At the HSE06+D3 level, ZrOSe in P-6m2 shows a total magnetic moment per atom of 0.00 Bohr magnetons per atom.
According to r²SCAN, SnNb3S6 in R-3m has a total magnetic moment per atom of 0.02 Bohr magnetons per atom.
At the r2SCAN+rVV10 level, TaSe4 in C2/m shows a total magnetic moment per atom of 0.00 Bohr magnetons per atom.
At the PBEsol level, Rb2LiRhBr6 in Fm-3m shows a total magnetic moment per atom of 0.00 Bohr magnetons per atom.
According to r²SCAN, LiGaSi2O6 in C222 has a total magnetic moment per atom of 0.00 Bohr magnetons per atom.
At the PBE level, LuCu5S4 in P21/m shows a total magnetic moment per atom of 0.00 Bohr magnetons per atom.
According to r²SCAN, KLa2NbO6 in C2/m has a total magnetic moment per atom of 0.00 Bohr magnetons per atom.
At the r²SCAN level, Cu2Ga4Te7 in C2 shows a total magnetic moment per atom of 0.00 Bohr magnetons per atom.
At the r2SCAN+U level, MoI3 in P63/mcm shows a total magnetic moment per atom of 0.00 Bohr magnetons per atom.
According to r²SCAN, K2RuTaO6 in P4/mmm has a total magnetic moment per atom of 0.00 Bohr magnetons per atom.
At the r2SCAN+rVV10 level, PtGeS in Pca21 shows a total magnetic moment per atom of 0.00 Bohr magnetons per atom.
According to r²SCAN, Na3Ni2CoO6 in C2/m (remark: the magnetic order is undecided) has a total magnetic moment per atom of 0.17 Bohr magnetons per atom.
At the r2SCAN+U level, Cs3CrF5 in P4/mbm (remark: the magnetic order is undecided) shows a total magnetic moment per atom of 0.44 Bohr magnetons per atom.
According to r²SCAN, Pr2Dy3Au4 in P63/mcm (remark: 4f moments left out) has a total magnetic moment per atom of 0.00 Bohr magnetons per atom.
At the r²SCAN level, NaLiBa2 in Pm-3m shows a total magnetic moment per atom of 0.00 Bohr magnetons per atom.
At the r²SCAN level, LiTaMoO6 in R3 shows a total magnetic moment per atom of 0.00 Bohr magnetons per atom.
At the r2SCAN+rVV10 level, TiFe5Si2 in R-3m shows a total magnetic moment per atom of 0.50 Bohr magnetons per atom.
At the r2SCAN+rVV10 level, ThPSe in P21/c shows a total magnetic moment per atom of 0.00 Bohr magnetons per atom.
According to r2SCAN+rVV10, RhTeBr in P3m1 has a total magnetic moment per atom of 0.00 Bohr magnetons per atom.
At the PBE level, tetragonal YOCl in P4/nmm shows a total magnetic moment per atom of 0.00 Bohr magnetons per atom.
According to r2SCAN+U, Sr4MnO5 in I4/m has a total magnetic moment per atom of 0.00 Bohr magnetons per atom.
According to r2SCAN+U, Li2CaTiO4 in I-42m has a total magnetic moment per atom of 0.00 Bohr magnetons per atom.
At the r²SCAN level, MgPt2In in I4/mmm shows a total magnetic moment per atom of 0.00 Bohr magnetons per atom.
At the r²SCAN level, Pd3Tl in Pm-3m shows a total magnetic moment per atom of 0.00 Bohr magnetons per atom.